Crystal & Symmetry & Theory & Pressure derivative of the band gap [meV/GPa] & Computed band gap volume deformation potential [eV] & Computed change in the smallest direct energy gap per unit volumetric strain [eV] & Inverse volume compressibility [GPa] \\
\hline
Ag2VO2(AsO4) & #2 & r2SCAN meta-GGA & 13.7 & -0.74 & -0.64 & 53.9 \\
BiSF & #62 & r²SCAN+rVV10 & -13.7 & 0.61 & 0.68 & 44.8 \\
Sr4Mg3F14 & P-62m & r2SCAN meta-GGA & 69.9 & -5.55 & -5.55 & 79.4 \\
Ga2SbTe4 & #126 & r²SCAN+rVV10 & -85.0 & 1.87 & 1.98 & 22.0 \\
K2AuSb & #63 & r²SCAN+rVV10 & 2.5 & -0.05 & 0.16 & 19.9 \\
Pb(OH)I & Pnma & r2SCAN meta-GGA & 50.0 & -1.23 & -1.49 & 24.6 \\
BaYCuTeSe2 & #63 & r²SCAN+rVV10 & -3.9 & 0.16 & -0.47 & 41.8 \\
SrCaY4S8 & #160 & r²SCAN+rVV10 & -22.9 & 1.41 & 1.41 & 61.6 \\